First-principles data

NbWS2Se2 [#156] ((0001) biaxial strain, ε = -0.8%) was studied in PBE+D3(BJ), where its density of states within about 0.2 eV of the Fermi level equals 0.457 states/eV per atom, its energy relative to the unstrained cell equals 2.018 meV/atom and its mean in-plane stress, positive in tension equals -1.960 GPa.
Within PBE, Hg2PF [R3m] is found to have a density of states within about 0.2 eV of the Fermi level of 0.219 states/eV per atom and a mean Fermi velocity of 4.831 10⁵ m/s.
K2AuInI6 [#123] (at p = 2 GPa) was studied in PBE (remark: doubtful), where its density of states within about 0.2 eV of the Fermi level equals 0.106 states/eV per atom.
Within PBE, ZrGe2 [#63] (uniaxial strain ∥ [100]: +3.6%, transverse dimensions constant) is found to have a density of states within about 0.2 eV of the Fermi level of 0.269 states/eV per atom.